Simulation summary

According to PBEsol+SOC, the (001) UMn₄P₂ surface (space group P4₂/mnm) (d_slab = 8.9 Å) (remark: doubtful) has a surface energy per unit area of 2.85 J/m^2.
According to EAM (force field), the (010) Fe₂Pt₂PdNi surface (space group Cm) (d_slab = 7.6 Å) has a surface energy per unit area of 2.30 J/m^2.
According to DFT-PBEsol, the (0001) Nb₃W surface (space group R-3m) (d_slab = 5.6 Å) has a surface energy per unit area of 2.94 J/m^2.
According to AM05, the (11-20) MgCdZn₃Te₅ surface (space group R3m) (d_slab = 6.6 Å) (remark: doubtful: it includes the strain energy of another functional's geometry) has a surface energy per unit area of 0.29 J/m^2.
According to DFT-PBEsol, the (110) Mg₈La surface (space group I4/mmm) (d_slab = 13.6 Å) has a surface energy per unit area of 0.78 J/m^2.
At the SevenNet-0 (machine-learned potential) level, the (100) MoAl₄ surface (space group I4/m) (d_slab = 16.4 Å) shows a surface energy per unit area of 1.45 J/m^2.
At the MS-B86bl level, the (010) CrAs₂ surface (space group Cmc2₁) (d_slab = 11.3 Å) (remark: doubtful: it includes the strain energy of another functional's geometry) shows a surface energy per unit area of 0.91 J/m^2.
At the DFT (r2SCAN) level, the (001) surface of Ti5Co6Cu (space group Immm) (6.0 Å film) shows a surface energy per unit area of 2.41 J/m^2.
At the HSE12 level, the (110) Y₄ScCu₅ surface (space group P4/mmm) (d_slab = 4.8 Å) (remark: doubtful: it includes the strain energy of another functional's geometry) shows a surface energy per unit area of 1.14 J/m^2.
According to HISS, the (11-20) LaIrGe surface (space group P6₃/mmc) (d_slab = 8.5 Å) (remark: doubtful: it includes the strain energy of another functional's geometry) has a surface energy per unit area of 1.27 J/m^2.
According to DFT (r2SCAN), the (110) Au₅Cu₃ surface (space group P4/mmm) (d_slab = 4.0 Å) has a surface energy per unit area of 1.24 J/m^2.
According to DFT (LDA), the (110) RhZnSn surface (space group F-43m) (d_slab = 10.7 Å) (remark: doubtful: it includes the strain energy of another functional's geometry) has a surface energy per unit area of 1.24 J/m^2.
At the PET-MAD-S 1.6 (machine-learned potential) level, the (010) HgZn₄SeTe₄ surface (space group Cm) (d_slab = 4.3 Å) shows a surface energy per unit area of 0.26 J/m^2.
According to vdW-DF-C09, the (110) surface of Rb2PdF3Br (space group Amm2) (9.0 Å film) (remark: doubtful: it includes the strain energy of another functional's geometry) has a surface energy per unit area of 0.41 J/m^2.
According to rev-vdW-DF2, the (11-20) TaNbCN surface (space group P3m1) (d_slab = 7.4 Å) (remark: doubtful: it includes the strain energy of another functional's geometry) has a surface energy per unit area of 3.15 J/m^2.
At the hybrid DFT (HSE06) level, the (010) Y₆CuSe₃S₂ surface (space group C2/m) (d_slab = 5.9 Å) (remark: doubtful: it includes the strain energy of another functional's geometry) shows a surface energy per unit area of 1.01 J/m^2.
According to DFT-PBEsol, the (001) Ti₂Mo surface (space group I4/mmm) (d_slab = 4.7 Å) has a surface energy per unit area of 1.61 J/m^2.
At the MACE-MPA-0 (machine-learned potential) level, the (001) surface of CrPd4 (space group I4/m) (3.9 Å film) (remark: not the ground state) shows a surface energy per unit area of 1.49 J/m^2.
At the rMS-RPBEl level, the (100) surface of NaLiTe (space group P4/nmm) (6.7 Å film) (remark: doubtful: it includes the strain energy of another functional's geometry) shows a surface energy per unit area of 0.36 J/m^2.
At the hybrid DFT (HSE06) level, the (100) surface of In5Ge (space group Cmmm) (10.6 Å film) (remark: doubtful: it includes the strain energy of another functional's geometry) shows a surface energy per unit area of 0.30 J/m^2.
At the DFT (r2SCAN) level, the (110) TiNb₂Ru₃ surface (space group P4/mmm) (d_slab = 10.7 Å) shows a surface energy per unit area of 2.37 J/m^2.
According to PBEsol+SOC, the (11-20) VFe₄AlSi₂ surface (space group R-3m) (d_slab = 3.9 Å) (remark: doubtful: it includes the strain energy of another functional's geometry) has a surface energy per unit area of 2.72 J/m^2.
At the DFT-PBEsol level, the (110) K₂OsBr₆ surface (space group C2/m) (d_slab = 17.6 Å) shows a surface energy per unit area of 0.07 J/m^2.
At the BEEF-vdW level, the (100) PrRu₂P₂ surface (space group I4/mmm) (d_slab = 8.1 Å) (remark: doubtful: it includes the strain energy of another functional's geometry) shows a surface energy per unit area of 1.70 J/m^2.
At the HSE12 level, the (110) Hf₂FeCu surface (space group P4/mmm) (d_slab = 8.8 Å) (remark: doubtful: it includes the strain energy of another functional's geometry) shows a surface energy per unit area of 1.80 J/m^2.
According to HISS, the (110) Nb₃Au surface (space group P4/mmm) (d_slab = 9.5 Å) (remark: doubtful: it includes the strain energy of another functional's geometry) has a surface energy per unit area of 2.16 J/m^2.
At the rMS-RPBEl level, the (111) surface of RhIn2 (space group Fm-3m) (3.6 Å film) shows a surface energy per unit area of 0.82 J/m^2.
According to DFT (LDA), the (100) surface of Ir2Rh (space group I4/mmm) (4.0 Å film) has a surface energy per unit area of 3.78 J/m^2.
At the DFT (r2SCAN) level, the (100) surface of YSc2N3 (space group P4/nmm) (9.8 Å film) shows a surface energy per unit area of 2.44 J/m^2.
According to DFT (LDA), the (101) VIr₂ surface (space group I4₁/amd) (d_slab = 7.4 Å) (remark: doubtful: it includes the strain energy of another functional's geometry) has a surface energy per unit area of 3.88 J/m^2.
According to hybrid DFT (HSE06), the (10-10) Mg₅Bi surface (space group R32) (d_slab = 8.0 Å) (remark: doubtful: it includes the strain energy of another functional's geometry) has a surface energy per unit area of 0.56 J/m^2.
According to HISS+SOC, the (100) LaRuCoB₂ surface (space group I-4m2) (d_slab = 9.4 Å) (remark: doubtful: it includes the strain energy of another functional's geometry) has a surface energy per unit area of 2.41 J/m^2.